[rev-vdW-DF2//r²SCAN+rVV10] initially clean GaN(10-10) after adsorption of 2.0 H atoms per nm², cell area 0.99 nm²: ΔE_vac vs. the unmodified surface (referenced to the potential deep in the slab) = -0.07 eV
[RPBE//r²SCAN+rVV10] 4H-SiC(11-20), clean before adsorbing 18.6 H nm⁻², cell area 1.07 nm² (remark: a rebuilt layer, which a real surface needn't reach; r2SCAN+rVV10 missed its lab check on level shifts): ΔE_vac vs. the unmodified surface (referenced to the potential deep in the slab) = -0.77 eV
[rev-vdW-DF2//r²SCAN+rVV10] restructured amorphous Si3N4 surface with F and NH, F-substituted at 5.2 N per nm² (3 F per N), cell area 1.16 nm² (remark: a rebuilt layer, which a real surface needn't reach; one patch of a glass that a learned potential made): ΔE_vac vs. the unmodified surface (referenced to the potential deep in the slab) = 0.98 eV
[HSE06//r²SCAN+rVV10] dimerized Ge(100)-(2×1) surface with one Cl per dimer atom, after 1.6 O/nm² are adsorbed, cell area 1.28 nm² (remark: a rebuilt layer, which a real surface needn't reach; r2SCAN+rVV10 missed its lab check on level shifts): ΔE_vac vs. the unmodified surface (referenced to the potential deep in the slab) = 0.13 eV
[HSE06//r²SCAN+rVV10] a rearranged form of bare monoclinic HfO2(001), after adsorbing 11.4 HBr per nm², 1.05 nm² cell (remark: a rebuilt layer, which a real surface needn't reach): ΔE_vac vs. the unmodified surface (referenced to the potential deep in the slab) = 0.39 eV